HSE06 on r2SCAN+rVV10 geometries predicts that a free-standing (001) film of 6 cation layers cut from polar orthorhombic (Pca21) HfO2 (polar axis c, with 1 HCl taken up on each face per 26 Å² cell, faces named by its polarization as cut) (remark: not checked against measurements; the film left that phase as it relaxed, and what it became depends on the search) has an excess energy per surface area (mean of both faces, relative to the crystal and free HCl at 0 K) of 0.266 J/m² and an energy relative to the bulk monoclinic (P21/c) phase and free HCl at 0 K of 145.0 meV per cation. r2SCAN+rVV10 predicts that an unsupported (001) nanosheet comprising 8 cationic layers of t-ZrO2 (P42/nmc) (hkl in the 3.6 × 3.6 × 5.2 Å cell setting, O → 2 F substitution at a coverage of 2 per 26 Å² on each surface) (remark: not checked against measurements; the film left that phase as it relaxed, and what it became depends on the search) has an excess energy per surface area (mean of both faces, relative to the crystal and free HF and H2O at 0 K) of -1.253 J/m², an energy relative to the bulk monoclinic (P21/c) phase and free HF and H2O at 0 K of -191.7 meV per cation, an energy change from the bare film (per O replaced by 2 F, taking up HF and giving off H2O, negative if favorable) of -2.342 eV and a magnitude of the difference between its faces' vacuum levels of 0.01 eV. PBEsol on r2SCAN+rVV10 geometries gives an unsupported (101) nanosheet comprising 8 cationic layers of orthorhombic Pca21-Hf0.5Zr0.5O2 (polar axis c, Hf and Zr in alternate planes, at +3% biaxial strain, with 1 × (OH⁻ added on the positive face and H⁺ added on the negative face) per 39 Å² cell) (remark: not checked against measurements; includes the effect of the field from its faces' net charge) an excess energy per surface area (mean of both faces, relative to the equally strained crystal and free H2O at 0 K) of 1.150 J/m², an energy relative to the bulk monoclinic (P21/c) phase without strain and free H2O at 0 K of 470.2 meV per cation and an energy change from the bare film (per pair of charges put on the faces, taking up H2O, negative if favorable) of -2.251 eV. LDA on r2SCAN+rVV10 geometries predicts that a wurtzite AlN (0001) slab model (space group P63mc, 4 cation layers, no substrate) (bare, faces named by its polarization as cut) (remark: not checked against measurements; the film left that phase as it relaxed, and what it became depends on the search) has an excess energy per surface area (mean of both faces, relative to the crystal) of 2.228 J/m², an energy relative to the bulk wurtzite (P63mc) phase of 579.3 meV per cation and a vacuum level at the polarization's positive face minus that at its negative face of -0.02 eV. one-shot HSE06 on r2SCAN+rVV10 orbitals and geometries predicts that a free-standing β-Ga2O3 (-201) slab (C2/m phase) with 4 cation layers (indexing cell: 12.2 × 3.0 × 5.8 Å, adsorbates: none) (remark: not checked against measurements; the film left that phase as it relaxed, and what it became depends on the search) has an excess energy per surface area (mean of both faces, relative to the crystal) of 0.960 J/m² and an energy relative to the bulk β (C2/m) phase of 335.7 meV per cation.